First-principles data

At the r²SCAN ΔSCF on r²SCAN+rVV10 geometries level, an O atom (bonded to H and C, and to La of the surface; donating an H bond to O) of intact adsorbed hexafluoroacetylacetone (enol) on bare (0001)-oriented slab of hexagonal La<sub>2</sub>O<sub>3</sub> (coverage 0.83 per nm²) (remark: not checked against measurements; a little less sure, as it converged slowly) shows an O 1s core-level shift (CLS) vs. O bonded to H and C in gas-phase Hhfac of -3.10 eV and a final-state (screening) part of the O 1s shift (relative to O bonded to H and C in gaseous Hhfac) of -1.16 eV. At the LAK ΔSCF on r²SCAN geometries level, an O atom (neighbours Ga at 1.82 Å (which has 4 O), Ga at 1.95 Å (4 O), Zn at 1.99 Å (4 O)) in amorphous gallium zinc oxide with an atomic Ga:Zn ratio of 5:1 (defect-free, quenched sample 6) (remark: not checked against measurements; a learned potential made the glass) shows an oxygen 1s core-level binding energy minus its mean value in the film without defects of -0.12 eV. At the r²SCAN ΔSCF on r²SCAN+rVV10 geometries level, an O atom (in C2H4O; bonded to C, and to Si of the surface) of reacted MeCHO (turned into C3H7O (with CH3 from the slab, on Si)) on amorphous SiO2 with 2.1 OSiMe3 and 2.1 OH per nm² (coverage 0.69 per nm²) (remark: not checked against measurements; one small patch, and a learned potential made the glass; the surface is metastable, as it has a lower form; other products may be lower) shows a core-level O 1s binding-energy shift (relative to O bonded to C in gaseous MeCHO) of -1.88 eV, an initial-state part of the O 1s shift (relative to O bonded to C in gaseous MeCHO) of -0.59 eV and a final-state (screening) part of the O 1s shift (relative to O bonded to C in gaseous MeCHO) of -1.29 eV. At the LAK ΔSCF on r²SCAN geometries level, an O atom (neighbours Zn at 2.04 Å (which has 4 O), Ga at 2.07 Å (5 O), In at 2.17 Å (5 O), In at 2.24 Å (6 O)) in amorphous In-Ga-Zn oxide (In:Ga:Zn = 1:3:6) (defect-free, quenched sample 6) (remark: not checked against measurements; a learned potential made the glass) shows an oxygen 1s core-level binding energy minus its mean value in the film without defects of -0.27 eV. At the PBEsol ΔSCF on HSE06 geometries level, an O atom (bonded to 1 Si at 1.67 Å and 2 Hf at 2.03 to 2.25 Å; 2.9 Å from the defect's centre; 0.2 Å into the amorphous SiO2 from the interface) at an O vacancy with added F (charge +1; 1.2 Å into the amorphous HfO2 from the interface) in a stack of amorphous HfO<sub>2</sub> film on amorphous SiO<sub>2</sub> (remark: atoms' shifts narrowly missed their lab check; one small model of the interface; includes a wider rearrangement of the stack; includes this model's interface dipole) shows an O 1s XPS peak shift toward higher binding energy from the average position inside the amorphous HfO<sub>2</sub> before the defect is introduced of 1.29 eV, an initial-state contribution to the O 1s core-level shift relative to the mean line position inside defect-free amorphous HfO<sub>2</sub> of 0.61 eV and a final-state relaxation component of the oxygen 1s photoemission shift from the average line inside the amorphous HfO<sub>2</sub> before the defect is introduced of 0.68 eV. According to r²SCAN ΔSCF on r²SCAN+rVV10 geometries, an O atom (bonded to H and C, and to Ti of the surface; donating an H bond to F) of intact adsorbed EtOH on fluorinated anatase TiO<sub>2</sub>(101), with 5.2 terminal F and 5.2 bridging F per nm² (coverage 0.86 per nm²) (remark: not checked against measurements) has a core-level O 1s binding-energy shift relative to O bonded to H and C in gaseous EtOH of 0.84 eV, an initial-state part of the O 1s shift (relative to O bonded to H and C in gaseous EtOH) of 3.09 eV and a final-state (screening) part of the O 1s shift (relative to O bonded to H and C in gaseous EtOH) of -2.25 eV. At the HSE06 ΔSCF level, an O atom (bonded to 2 Si at 1.63 Å with an angle of 131°; 2.2 Å from the defect's centre; 0.8 Å into the 4H-SiC from the interface) at a Si vacancy (charge -1; spin moment 1 μB; 2.2 Å into the 4H-SiC from the interface) in a stack of heterostructure of SiO<sub>2</sub> on 4H-SiC with (11-20) substrate orientation (remark: atoms' shifts narrowly missed their lab check; one small model of the interface; the mean of any spin-split line; includes a wider rearrangement of the stack; atoms move off their sites) shows an O 1s core-level shift relative to the same atom in the defect-free structure of -0.76 eV. At the r²SCAN ΔSCF on HSE06 geometries level, an O atom (bonded to 2 Si at 1.64 to 1.65 Å with an angle of 134°; 2.5 Å from the defect's centre; 2.1 Å into the amorphous SiO2 from the interface) at an O vacancy (charge 0; 0.7 Å into the amorphous SiO2 from the interface) in a stack of film of SiO<sub>2</sub> on (001) Si<sub>0.5</sub>Ge<sub>0.5</sub> fully strained to Si (remark: atoms' shifts narrowly missed their lab check; one small model of the interface; the alloy is an ordered stand-in) shows an O 1s core-level shift relative to the same atom in the defect-free structure of -0.41 eV. According to r²SCAN ΔSCF on HSE06 geometries, an O atom (bonded to 2 Al at 1.75 to 1.76 Å and 1 Ga at 1.94 Å; 3.9 Å from the defect's centre; 1.2 Å into the amorphous Al2O3 from the interface) at an O vacancy with 2 N in place of 2 O beside it (charge +2; 0.8 Å into the amorphous InGaZnO4 from the interface) in a stack of amorphous Al<sub>2</sub>O<sub>3</sub> film on amorphous InGaZnO<sub>4</sub> (remark: atoms' shifts narrowly missed their lab check; one small model of the interface; includes a wider rearrangement of the stack) has an O 1s core-level shift relative to the same atom in the defect-free structure of 1.12 eV. At the HSE06 ΔSCF on r²SCAN geometries level, the O atom (of those within 4 Å) whose 1s level changes most at an O vacancy holding two H (charge 0) in amorphous In-Ga-Zn oxide (In:Ga:Zn = 2:1:3) (remark: not checked against measurements; a learned potential made the glass) shows a mean shift in O 1s core-electron binding energy (ΔCEBE) across 7 sites, measured from the oxygen average in the defect-free film of -0.02 eV, an E<sub>b</sub>(O 1s, lowest of 7 sites) − E<sub>b</sub>(O 1s, defect-free film mean) of -0.43 eV, an O 1s binding energy minus its mean over O atoms in the defect-free film, highest of 7 sites of 0.43 eV and a 1σ scatter in ΔE<sub>B</sub>(O 1s) over 7 sites of 0.36 eV. At the PBEsol ΔSCF on HSE06 geometries level, an O atom (bonded to 2 Si at 1.67 to 1.69 Å and 1 Hf at 2.48 Å; 0.6 Å into the amorphous SiO2 from the SiO2/HfO2 interface nearest the channel's lower face) in a stack of HfO<sub>2</sub>/SiO<sub>2</sub> on Si<sub>0.5</sub>Ge<sub>0.5</sub>(001) pseudomorphically strained to Si (remark: atoms' shifts narrowly missed their lab check; one small model of the interface; the alloy is an ordered stand-in) shows an O 1s CLS (ref. mean BE inside a-SiO<sub>2</sub> on the upper channel surface) of 0.45 eV, an O 1s ΔBE (initial-state part, ref. mean BE inside a-SiO<sub>2</sub> on the top side of the channel) of 0.71 eV and a core-hole relaxation part of the O 1s chemical shift with respect to the interior average of the amorphous SiO<sub>2</sub> on the channel's upper surface of -0.26 eV. According to PBEsol ΔSCF on HSE06 geometries, an O atom (bonded to 3 Al at 1.79 to 1.82 Å; 5.3 Å into the amorphous Al2O3 from the interface) in a stack of amorphous Al<sub>2</sub>O<sub>3</sub> film on amorphous In<sub>3</sub>GaZn<sub>2</sub>O<sub>8</sub> (remark: atoms' shifts narrowly missed their lab check; one small model of the interface) has an E<sub>B</sub> − ⟨E<sub>B</sub>⟩ for O 1s (average taken inside the amorphous Al<sub>2</sub>O<sub>3</sub>) of 0.04 eV, an initial-state O 1s CLS (vs. a-Al<sub>2</sub>O<sub>3</sub> interior average) of 0.01 eV and a final-state term of ΔE<sub>B</sub>(O 1s) relative to the mean line inside the a-Al<sub>2</sub>O<sub>3</sub> of 0.03 eV. According to r²SCAN ΔSCF, an O atom (neighbours In at 2.08 Å (which has 5 O), In at 2.12 Å (6 O), In at 2.15 Å (6 O), In at 2.18 Å (6 O)) in amorphous In-Ga-Zn oxide (In:Ga:Zn = 3:2:1) (defect-free, quenched sample 8) (remark: not checked against measurements; a learned potential made the glass) has an oxygen 1s core-level binding energy minus its mean value in the film without defects of -0.19 eV. According to LAK ΔSCF on r²SCAN geometries, an O atom (neighbours Zn at 1.96 Å (which has 4 O), Zn at 2.01 Å (4 O), Zn at 2.02 Å (4 O), In at 2.13 Å (5 O)) in amorphous indium zinc oxide with an atomic In:Zn ratio of 1:2 (defect-free, quenched sample 6) (remark: not checked against measurements; a learned potential made the glass) has an oxygen 1s core-level binding energy minus its mean value in the film without defects of 0.33 eV. According to r²SCAN ΔSCF, an O atom (of a hydroxyl; neighbours In at 2.14 Å (which has 4 O), In at 2.20 Å (5 O), In at 2.58 Å (6 O); H at 1.002 Å; 1.0 Å from the defect) at an O vacancy holding two H (charge +2; as one H on metal and a hydroxyl; the missing O was bonded to 3 In; nearest metals In at 1.9 Å, In at 2.2 Å, In at 2.7 Å, In at 3.1 Å and In at 3.3 Å) in amorphous In-Zn oxide (In:Zn = 5:1) (remark: a learned potential made the glass; without the cell's charged background, about 0.2 eV higher per unit of positive charge) has an oxygen 1s core-level binding energy minus its mean value in the film without defects of 1.33 eV. According to HSE06 ΔSCF on r²SCAN geometries, an O atom (neighbours Ga at 1.86 Å (which has 4 O), In at 2.09 Å (5 O), Ga at 2.12 Å (5 O), In at 2.26 Å (6 O)) in amorphous In-Ga oxide (In:Ga = 1:2) (defect-free, quenched sample 4) (remark: not checked against measurements; a learned potential made the glass) has an oxygen 1s core-level binding energy minus its mean value in the film without defects of -0.16 eV. At the HSE06 ΔSCF level, an O atom (bonded to 3 Al at 1.80 to 1.82 Å; 2.4 Å from the defect's centre; 3.9 Å into the amorphous Al2O3 from the other interface) at an O vacancy (charge 0; 5.1 Å into the amorphous Al2O3 from the interface) in a stack of amorphous HfO2 on amorphous Al2O3 (remark: atoms' shifts narrowly missed their lab check; one small model of the interface) shows an O 1s core-level shift relative to the same atom in the defect-free structure of 0.12 eV. According to r²SCAN ΔSCF on HSE06 geometries, an O atom (bonded to 3 Al at 1.77 to 1.99 Å; 2.5 Å from the defect's centre; 4.2 Å into the amorphous Al2O3 from the interface at the N face (000-1) of GaN) at interstitial H (charge -1; 4.2 Å into the amorphous Al2O3 from the interface at the Ga face (0001) of GaN) in a stack of Al2O3 on GaN(0001) (remark: atoms' shifts narrowly missed their lab check; one small model of the interface; the glass has partly ordered) has an O 1s core-level shift relative to the same atom in the defect-free structure of -1.03 eV. According to r²SCAN ΔSCF on HSE06 geometries, an O atom (bonded to 2 Si at 1.62 to 1.64 Å with an angle of 140°; 4.1 Å from the defect's centre; 0.6 Å into the amorphous SiO2 from the interface) at a Si vacancy with added H (charge -1; 3.0 Å into the Si from the interface) in a stack of SiO<sub>2</sub> film on the Si(001) substrate in model 3 (remark: atoms' shifts narrowly missed their lab check; one small model of the interface; atoms move off their sites) has an O 1s XPS peak shift toward higher binding energy from the average position inside the amorphous SiO<sub>2</sub> before the defect is introduced of -1.23 eV. According to PBEsol ΔSCF on r²SCAN+rVV10 geometries, an O atom (bonded to C and Ti, and to Si of the surface; one of 3 alike) of intact adsorbed Ti(OMe)4 on bare NiSi(010), in the setting Pnma, whose b is the shortest axis (coverage 0.89 per nm²) (remark: not checked against measurements; the thin slab distorts; the surface is metastable, as it has a lower form; partly dissociated, with a bond stretched by over 18%) has a core-level O 1s binding-energy shift (relative to O bonded to C and Ti in gaseous Ti(OMe)4, after adding the adsorbate-free surface's work function) of 0.59 eV. At the r²SCAN ΔSCF level, an O atom (of a hydroxyl; neighbours In at 2.16 Å (which has 6 O), In at 2.24 Å (4 O); H at 0.973 Å; 0.97 Å from the defect) at interstitial H (charge -1; as a hydroxyl; nearest metals In at 2.5 Å, Ga at 2.7 Å, In at 2.8 Å, In at 2.8 Å and In at 3.1 Å) in amorphous indium gallium oxide with an atomic In:Ga ratio of 3:1 (remark: a learned potential made the glass; metals trap two of the electrons, and in HSE06 such forms are almost never as stable as charge +1; without the cell's charged background, about 0.2 eV higher per unit of positive charge) shows an oxygen 1s core-level binding energy minus its mean value in the film without defects of 0.74 eV. According to PBEsol ΔSCF on HSE06 geometries, an O atom (bonded to 3 Al at 1.71 to 1.84 Å; 2.3 Å from the defect's centre; 2.8 Å into the amorphous Al2O3 from the interface) at an O vacancy (charge +2; 2.6 Å into the amorphous Al2O3 from the interface) in a stack of amorphous Al2O3 on amorphous SiO2 (remark: atoms' shifts narrowly missed their lab check; one small model of the interface; not converged with the cell's size) has an O 1s core-level shift relative to the same atom in the defect-free structure of 2.11 eV and an initial-state part of the defect-induced O 1s BE shift (same atom, with vs. without the defect) of 2.29 eV. At the HSE06 ΔSCF on r²SCAN+rVV10 geometries level, an O atom (in C5H6F3O2; bonded to C, and to Si of the surface; accepting an H bond from O) of reacted trifluoroacetylacetone (enol) (turned into C5H6F3O2 (with H from the slab, on Si)) on H-terminated Si(100)-(2×1) (one H per dimer atom) (coverage 0.85 per nm²) (remark: not checked against measurements; other products may be lower) shows a core-level O 1s binding-energy shift (relative to O bonded to C in gaseous Htfac) of -1.18 eV. According to r²SCAN ΔSCF, Ga on Ge's site next to Sb on Ge's site in rutile GeO2 [P42/mnm] (charge 0, atom: O with 1 Ge at 1.87 Å, 1 Sb at 1.93 Å and 1 Ga at 1.96 Å, 1.9 Å from the defect) (remark: such values missed their lab check) has an O 1s XPS chemical shift relative to the defect-free host of -0.03 eV, an initial-state contribution to the O 1s core-level shift relative to the perfect crystal of -0.06 eV and a final-state relaxation contribution to the O 1s BE shift from the perfect-lattice value of 0.03 eV.